Simulation summary

When O vacancy near the amorphous HfO2/amorphous InGaZn4O7 interface (distance to interface 1 = 1.8 Å, in a-InGaZn4O7, nearest neighbors 1 × Ga, 1 × In, 2 × Zn) is calculated with HSE (remark: one site in one model; shallow levels aren't counted; a lower structure may be missing), the stable charge across the gap of amorphous InGaZn4O7 is 2 e.

We ran HISS on hydrogen interstitial close to the amorphous Al2O3/amorphous InGaZn4O7 interface (z = 4.4 Å into a-InGaZn4O7 (z = 0 at interface 2), nearest bonded atoms 1 O at q = +1, 1 In and 1 Zn at q = -1) (remark: one site in one model; shallow levels aren't counted) and found that its stable charge across the gap of amorphous InGaZn4O7 is 1 e.